First-principles data

| compound | symmetry | method | remark | result |
|---|---|---|---|---|
| PbCsSbBr₆ | P312, No. 149 | r2SCAN+rVV10 | - | volume 41.5 Å³ per atom |
| Ag₂TmGdO₄ | P3̄m1, No. 164 | HSE | 4f levels left out | calculated band gap 3.74 eV |
| AlAuTa₄C₂ | P6̄m2, No. 187 | r²SCAN | - | permittivity at 633 nm (ε1) -0.44; permittivity at 633 nm (ε2) 25 |
| RhRu₂Ta₃ | P4/mmm, No. 123 | r²SCAN | - | nearest neighbours (Ta–Ru) 2.66 Å; nearest neighbours (Ta–Rh) 2.81 Å |
| CrAlLa₃S₇ | P2₁, No. 4 | r²SCAN | - | density 4.33 g/cm³ |
| PdCoTa | C2/m, No. 12 | r²SCAN | - | energy of formation -0.28 eV per atom |
| YKP₄O₁₂ | C2/c, No. 15 | r²SCAN | - | calculated least direct gap 6.31 eV |
| NpCoSr₂O₆ | P2₁/c, No. 14 | r2SCAN+U | - | electrons per atom (filled shells, Co 3d) 7.1; band centre from the valence band top (filled shells, Co 3d) -2.54 eV; electrons per atom (filled shells, Np 6d) 1.7; band centre from the valence band top (filled shells, Np 6d) -3.70 eV; electrons per atom (filled shells, Np 5f) 3.6; band centre from the valence band top (filled shells, Np 5f) -1.83 eV |
| Bi₂Pd₇Ca | I4/mmm, No. 139 | r²SCAN | - | electrons per atom (filled shells, Pd 4d) 9.4; band centre from the Fermi level (filled shells, Pd 4d) -2.69 eV; electrons per atom (filled shells, Bi 6s) 1.7; band centre from the Fermi level (filled shells, Bi 6s) -11.49 eV; electrons per atom (filled shells, Bi 6p) 3.1; band centre from the Fermi level (filled shells, Bi 6p) -3.75 eV |
| CsRbSiOSeS | C2/m | r2SCAN+rVV10 | - | field gradient Vzz (Cs) 8.22 ×10²¹ V/m²; field gradient's asymmetry (Cs) 0.88; quadrupole coupling size (Cs) 0.681 MHz; highest NQR line (Cs) 0.134 MHz; field gradient Vzz (Rb) 4.13 ×10²¹ V/m²; field gradient's asymmetry (Rb) 0.06 |
| Bi₂RuTi₆ | P6̄2m, No. 189 | r²SCAN | - | electrons per atom (filled shells, Ti 3d) 2.9; band centre from the Fermi level (filled shells, Ti 3d) -1.49 eV; electrons per atom (filled shells, Ru 4d) 7.4; band centre from the Fermi level (filled shells, Ru 4d) -2.96 eV; electrons per atom (filled shells, Bi 6s) 1.6; band centre from the Fermi level (filled shells, Bi 6s) -11.99 eV |
| CuCoYSi₂ | I4̄m2, No. 119 | r²SCAN | - | net moment 0.29 μB per atom |